Simulation summary

BeAg2GeO4 (I-4)
functional: DFT-HSE06
V/N: 12 A^3/atom

tetragonal Ag2CuAl3 (P4/mmm, tetragonal)
functional: vdW-DF3-opt1
V/N: 15 A^3/atom

monoclinic Zr2CoSi2 (C2/m, monoclinic), uniaxial [001] strain of -0.75%
functional: SevenNet-0 (machine-learned potential)
V/N: 16 A^3/atom

monoclinic ordered Hf0.5Zr0.5SSe (Pm, monoclinic)
functional: r2SCAN+rVV10
V/N: 24 A^3/atom

CaNiO2 (P4/mmm)
functional: rMS-RPBEl
net magnetization: 0.1 μB per atom

orthorhombic ordered Hg0.2Zn0.8S0.6Se0.4 (Imm2, orthorhombic)
functional: WC
calculated Eg: 0.9 eV

Au7Cu2 (C2/m)
functional: DFT-PBEsol
density of states N(E) averaged over approximately EF ± 0.2 eV: 0.299 states/eV per atom

trigonal CaBi2O6 (P-31m, trigonal)
functional: DFT-PBEsol
remark: doubtful
hole effective mass mh* harmonically averaged over directions: 3.534 m_0

Sc3Zr2Co2 (C2/m), at 8 GPa
functional: DFT-r2SCAN
V/N: 18 A^3/atom

tetragonal HfWN (P4/nmm, tetragonal)
functional: DFT-r2SCAN
density of states N(E) averaged over approximately EF ± 0.2 eV: 0.403 states/eV per atom
elastic stiffness coefficient c11: 510.3 GPa
elastic stiffness coefficient c12: 168.2 GPa
elastic stiffness coefficient c13: 176.3 GPa
elastic stiffness coefficient c33: 496.2 GPa

cubic Cu7Cd (Fm-3m, cubic)
functional: M06-SX
density of states N(E) averaged over approximately EF ± 0.2 eV: 0.213 states/eV per atom

infinite-layer SrCuO2 (P4/mmm, tetragonal)
functional: DFT-r2SCAN
V/N: 13 A^3/atom

orthorhombic MoRh2Pt (Pmm2, orthorhombic), +2.25% [010] uniaxial strain, lateral dimensions fixed
functional: MACE-MPA-0 (machine-learned potential)
E_strain: 9.434 meV/atom
uniaxial tensile stress (negative in compression): 8.893 GPa

orthorhombic TbPdC2 (Amm2, orthorhombic)
functional: MS-B86bl
calculated Eg: 0.0 eV

triclinic Al5GaN5As (P1, triclinic), (001) plane strained biaxially by +2.4%, remaining dimensions unchanged
functional: PET-MAD-S 1.6 (machine-learned potential)
E_strain: 17.31 meV/atom
mean in-plane stress (negative in compression): 9.060 GPa

rhombohedral Bi6O8S (R-3, rhombohedral), under 2.5 GPa pressure
functional: DFT-PBEsol
remark: doubtful
longest Bi–X distance (X = first-shell neighbor): 2.483 angstrom